formula & space group & case & method & remark & net p spin on the atom (in its PAW sphere) [electrons] \\
\hline
low quartz (silicon(IV) oxide) & - & nearest-neighbor Mg_Si–Na_i pair, charge 0, spin 1/2, about C1 symmetry, nucleus: O with 2 Si at 1.62 Å, 4.82 Å from the atom with the most spin & HSE06 & - & 0.011 \\
α-Al2O3 & R-3c & La on Al's site next to La on Al's site, charge -1, spin 1/2, about C1 symmetry, nucleus: O with 3 Al at 1.79 to 1.98 Å and 1 La at 2.20 Å, 2.2 Å from the atom with the most spin & HSE06 & - & 0.024 \\
disilicon dinitride oxide & Cmc21 & Cr_Si defect, charge -2, spin 2, about C1 symmetry, nucleus: N with 2 Si at 1.65 Å and 1 Cr at 2.02 Å, 2.02 Å from the atom with the most spin & HSE06 & - & -0.007 \\
wurtzite gallium mononitride & P63mc & nearest-neighbor Si_Ga–N_i pair, charge +1, spin 1/2, about Cs symmetry, nucleus: N with 1 N at 1.35 Å and 2 Ga at 1.90 Å, part of the defect and with the most spin & HSE06 & - & 0.459 \\
β-gallium sesquioxide & C2/m & nearest-neighbor In_Ga–Mg_Ga pair, charge 0, spin 1/2, on the Ga site with 6 O at a mean 2.00 Å and the Ga site with 6 O at a mean 2.00 Å, about C1 symmetry, nucleus: O with 2 Ga at 1.91 to 2.09 Å and 1 Mg at 2.13 Å, with the most spin & HSE06 & - & 0.694 \\
baddeleyite (zirconium(IV) oxide) & - & nearest-neighbor La_Zr–Va_O pair, charge -2, spin 1/2, on the O site with 3 Zr at a mean 2.09 Å, about C1 symmetry, nucleus: O with 4 Zr at 2.11 to 2.46 Å, 2.46 Å from the atom with the most spin & HSE06 & - & 0.003 \\
monoclinic hafnium(IV) oxide & - & nearest-neighbor Mg_Hf–Sn_Hf pair, charge -1, spin 1/2, about C1 symmetry, nucleus: O with 2 Hf at 1.98 to 2.01 Å and 1 Mg at 2.13 Å, 2.73 Å from the atom with the most spin & HSE06 & this charge is never the stable one & 0.028 \\
zircon-type hafnium(IV) silicate & - & nearest-neighbor F_O–P_Si pair, charge +1, spin 1/2, about Cs symmetry, nucleus: O with 1 Si at 1.64 Å and 2 Hf at 2.13 to 2.28 Å, 2.78 Å from the atom with the most spin, mean of 2 alike & HSE06 & this charge is never the stable one & 0.037 \\
HfZrO4 & Pc & S on O's site, polar orthorhombic phase, Hf and Zr in alternate (001) planes, charge +3, spin 1/2, on the O site with 2 Hf and 1 Zr at a mean 2.11 Å, about C1 symmetry, nucleus: O with 1 S at 2.06 Å, 2 Hf at 2.21 to 2.35 Å and 2 Zr at 2.30 to 2.37 Å, 2.06 Å from the atom with the most spin & HSE06 & this charge is never the stable one & 0.257 \\
C-type yttrium sesquioxide & - & Zn_Y defect, charge +2, spin 3/2, on the Y site with 6 O at a mean 2.28 Å, about C3 symmetry, nucleus: O with 4 Y at 2.24 to 2.35 Å, 2.73 Å from the atom with the most spin, mean of 3 alike & HSE06 & a lower, rearranged state exists; the ground state is unsure & 0.071 \\
hexagonal boron nitride & - & Al_B defect, at the measured lattice, charge -1, spin 1/2, about Cs symmetry, nucleus: N with 3 B at 1.44 to 1.50 Å, 1.5 Å from the atom with the most spin & HSE06 & this charge is never the stable one & 0.043 \\
bixbyite diindium trioxide & - & nearest-neighbor Hf_In–O_i pair, charge 0, spin 1/2, on the In site with 6 O at a mean 2.19 Å, about C1 symmetry, nucleus: O with 1 Hf at 2.01 Å, 1 O at 2.09 Å and 1 In at 2.10 Å, part of the defect and with the most spin & HSE06 & this charge is never the stable one & 0.492 \\
tetragonal SrTiO3 & I4/mcm & Pt on Ti's site, charge -1, spin 1/2, about C1 symmetry, nucleus: O with 1 Ti at 1.92 Å, 1 Pt at 2.00 Å and 4 Sr at 2.63 to 2.90 Å, 2.0 Å from the atom with the most spin & HSE06 & some of the distortion may be the host's own & 0.008 \\
rock-salt magnesium monoxide & - & nearest-neighbor B_Mg–Ti_Mg pair, charge 0, spin 3/2, about C1 symmetry, nucleus: O with 1 B at 1.51 Å, 4 Mg at 2.03 to 2.43 Å and 1 Ti at 2.26 Å, 2.26 Å from the atom with the most spin & HSE06 & a state with opposed spins is lower; the ground state is unsure & 0.027 \\
rutile germanium(IV) oxide & P42/mnm & Ga_Ge defect, charge 0, spin 1/2, about Cs symmetry, nucleus: O with 2 Ge at 1.97 to 2.00 Å and 1 Ga at 2.06 Å, with the most spin & HSE06 & - & 0.657 \\
wurtzite aluminium nitride & P63mc & nearest-neighbor S_N–Ti_Al pair, charge +1, spin 1/2, about Cs symmetry, nucleus: N with 3 Al at 1.88 to 1.91 Å and 1 Ti at 1.91 Å, 1.91 Å from the atom with the most spin & HSE06 & - & -0.018 \\
B4 zinc monoxide & - & nearest-neighbor Ag_Zn–Va_Zn pair, charge +1, spin 1, about C1 symmetry, nucleus: O with 3 Zn at 2.01 Å, with the most spin & HSE06 & the ground state is unsure & 0.689 \\
InGaZnO4 & P2/m & Li on Zn's site next to interstitial F, Ga and Zn ordered in rows, charge +1, spin 3/2, about C1 symmetry, nucleus: O with 2 Ga at 1.83 to 2.05 Å and 1 Zn at 2.21 Å, with the most spin & HSE06 & - & 0.543 \\
rutile titanium(IV) oxide & - & Re_Ti defect, charge 0, spin 3/2, about D2h symmetry, nucleus: O with 2 Ti at 1.95 Å and 1 Re at 2.00 Å, 2.0 Å from the atom with the most spin, mean of 2 alike & HSE06 & - & 0.015 \\